Calculated properties

| Compound | Space group | Case | Functional | Remark | Result | measured |
|---|---|---|---|---|---|---|
| Nb₄AlC₃ | P6₃/mmc | - | PBE | - | formation enthalpy -0.64 eV per atom | - |
| Fe₂Mn | I4/mmm | ε_[110] = -4.5%, uniaxial | PBE | doubtful | magnetic moment per atom 0.71 μ_B/atom | - |
| ZrSnSe₄ | - | ultrathin sheet, in the ZrSnS₄ lattice | LDA | - | avg. NN distance r_NN 2.652 angstrom; thickness d from the bottommost to the topmost atom 3.297 angstrom; average distance from the Se site to its 3 nearest neighbors 2.665 angstrom | - |
| Zn5S2Se2Te | I-4m2 | +3% uniaxial strain along [001] | LDA | - | volume 21.7 Å3/atom | - |
| LuMnO3 | P63cm | - | PBE+U | - | max. atomic spin moment m_s 3.840 μ_B | ordered moment = 3.7 μB (hexagonal YMnO3 type, for Mn, neutron diffraction) |
| Li₄LaNbN₄ | P2/m | - | PBEsol | - | computed VBM–CBM gap 0.93 eV | - |
| VCl₂ | C2/m | - | LDA (VWN)+U | - | max. atomic spin moment m_s 2.580 μ_B | - |
| AgSn₂ | Fm3̄m | in the IrSn₂ lattice | revPBE | without LO-TO splitting | top zone-centre optical mode 162 cm-1 | - |
| half-Heusler TiCoSb | F-43m | -1.2% biaxial strain in the (111) plane | PBE | - | volume 16.8 Å3/atom | - |
| MoPdSi | F4̄3m | - | MACE-MPA-0 (machine-learned potential) | - | Hill shear modulus 46.19 GPa; modulus of elasticity (Hill average) 127.7 GPa; c11 238.4 GPa; c12 152.6 GPa; c44 48.53 GPa; Poisson's ratio ν_H in the Hill approximation 0.383 | - |
| CuGaO₂ | R3̄m | in the CuAlO₂ lattice | WC | - | conduction-band effective mass 0.49 m₀ | - |
| CsCl-type NdCd | - | biaxial ε_∥ = -1%, (110) plane | LAK | - | electronic DOS in a window of about ±0.2 eV centered on the Fermi energy 2.716 states/eV per atom; average Fermi velocity 1.547 10⁵ m/s; spin polarization near the Fermi level 76.62 %; max. atomic spin moment m_s 3.317 μ_B; strain energy E_s -4.310 meV per atom; mean in-plane stress σ_∥ (positive = tensile) -0.674 GPa | - |
| A-La₂O₃ | - | (0001) biaxial strain, ε_∥ = -3%, ε_⊥ = 0 | PET-MAD-S 1.6 (machine-learned potential) | - | strain energy E_s 32.41 meV per atom; mean in-plane stress σ_∥ (positive = tensile) -11.41 GPa | - |
| Pt₆GeSi₂ | P6̄2m | - | PBE | - | volume 15.3 Å3/atom | - |
| HfGe₂TiO₈ | C2/m | - | GLLB-SC | - | hole effective mass (harmonic mean over directions) 2.841 m₀ | - |
| Nd3FeCrSe7 | P63 | - | PBE | - | unit-cell parameter a 10.31 angstrom; lattice parameter c 6.453 angstrom | - |